With LDA, we obtain for Na4GaI5 in I4/m a calculated electronic band gap of 2.62 eV.